First-principles data

Zr adatom on a freestanding 2H-MoS₂ monolayer was studied in HSE06 (remark: the same atoms are lower as another defect; not checked against measurements), where its binding energy of the free neutral atom to the sheet (positive if bound) equals 2.50 eV.